orthorhombic CoZnSn (Amm2, No. 38) | r²SCAN | E_form 0.03 eV atom⁻¹
rhombohedral Pd6SnPb (R-3m, No. 166), superlattice with 2/2 periodicity | vdW-DF3-opt2 (remark: doubtful: it includes the strain energy of another functional's geometry) | E_form -0.40 eV atom⁻¹
orthorhombic Ti3Ge (Cmcm, No. 63) | r²SCAN | E_form -0.46 eV atom⁻¹
SrCaMg2Cu4 (P4/mmm), 2 + 2 superlattice | LDA (remark: doubtful: it includes the strain energy of another functional's geometry) | E_form 0.10 eV atom⁻¹
FeCl2, sheet | LDA (remark: doubtful: it includes the strain energy of another functional's geometry) | E_form -0.78 eV atom⁻¹
trigonal ScNbCN (P-3m1, No. 164), superlattice with 4/4 periodicity | GGA-PBEsol | E_form -1.20 eV atom⁻¹
tetragonal CaCoRuSiGe (P4mm, No. 99), superlattice with 1/1 periodicity | GGA-PBEsol | E_form -0.58 eV atom⁻¹
tetragonal Pd2AuZn (P4/mmm, No. 123) | RPA@r2SCAN | E_form -0.38 eV atom⁻¹
tetragonal Al6BiSbTe4 (P4/mmm, No. 123), superlattice with 1/1 periodicity | PET-OMAD-S (machine-learned potential) | E_form -0.14 eV atom⁻¹
Ni4CuAu (P-3m1), 1 + 1 superlattice | WC (remark: doubtful: it includes the strain energy of another functional's geometry) | E_form 0.19 eV atom⁻¹
orthorhombic Ni2BC (Amm2, No. 38), superlattice with 3/3 periodicity | GGA-PBEsol | E_form 0.15 eV atom⁻¹
orthorhombic SrRhNiBiSb (Pma2, No. 28), superlattice with 2/2 periodicity | GGA-PBEsol | E_form -0.52 eV atom⁻¹
TiVB2 (Amm2), 3 + 3 superlattice | r²SCAN | E_form -0.87 eV atom⁻¹
tetragonal La2PdPtGa2N2 (P-4m2, No. 115), superlattice with 1/1 periodicity | BEEF-vdW | E_form -0.95 eV atom⁻¹
monoclinic Mo2W2Ir2PtAg (Pm, No. 6), superlattice with 2/2 periodicity | SevenNet-0 (machine-learned potential) | E_form -0.16 eV atom⁻¹
orthorhombic Ni3Pd3Sn2 (Pmm2, No. 25), superlattice with 1/1 periodicity | GGA-PBEsol | E_form -0.32 eV atom⁻¹